Simulation summary

Crystal  Symmetry  Theory  Degree of current spin polarization (negative when minority-spin dominated) [%]  Minimum plasma frequency over all directions [eV]  ωp (maximum over directions) [eV]  ρλ product [10⁻¹⁶ Ω m²]  Minimum ρλ over the transport axes [10⁻¹⁶ Ω m²]  ρ0λ along the worst transport axis [10⁻¹⁶ Ω m²]
intermetallic NbCo6Al5  Cmmm  r2SCAN  0.00  1.53  4.55  16.9  11.8  79.5
intermetallic ThNi2Al3  P6/mmm  r2SCAN  0.00  4.28  5.01  13.1  11.6  17.9
intermetallic Mn2Ni  Immm  r2SCAN  0.00  3.98  5.14  10.6  8.4  15.6